Computed values

When an O atom (bonded to 1 Ga and 2 Zn at 1.90 to 1.96 Å) in amorphous InGaZnO4 of low density (5.24 g/cm³) (defect-free, quenched sample 6) is calculated with HSE06 on r²SCAN geometries (remark: such values missed their lab check; a learned potential made the glass), the quadrupole coupling C_Q of ¹⁷O is -2.95 MHz. When an O atom (bonded to 4 Zn; to 3 Zn without the defect; 2.76 Å from the defect) at an O vacancy holding two H (charge +2; as one H on metal and a hydroxyl; the missing O was bonded to 4 Zn; nearest metals Zn at 2.0 Å, Zn at 2.3 Å, Zn at 2.3 Å, Zn at 2.3 Å and Zn at 3.5 Å) in amorphous mixed oxide of indium, gallium and zinc in the atomic proportions 1:1:4 is calculated with LAK on r²SCAN geometries (remark: such values missed their lab check; a learned potential made the glass), the quadrupole coupling C_Q of ¹⁷O is 3.15 MHz. When an O atom (bonded to 4 In at 2.16 to 2.19 Å) in amorphous mixed oxide of indium, gallium and zinc in the atomic proportions 10:1:1 (melt-quench model no. 1, without defects) is calculated with r²SCAN with semicore states (remark: such values missed their lab check; a learned potential made the glass), the quadrupole coupling C_Q of ¹⁷O is -1.44 MHz. When an O atom (bonded to 1 Ga and 2 Zn; 3.83 Å from the defect) at interstitial H (charge +1; as a hydroxyl; nearest metals In at 2.6 Å, In at 2.7 Å, Zn at 2.9 Å, In at 3.2 Å and In at 3.3 Å) in amorphous In-Ga-Zn oxide (In:Ga:Zn = 4:2:3) is calculated with r2SCAN (remark: such values missed their lab check; a learned potential made the glass; the sign means little, as η is near 1), the quadrupole coupling C_Q of ¹⁷O is -3.10 MHz and the field-gradient asymmetry η is 0.99.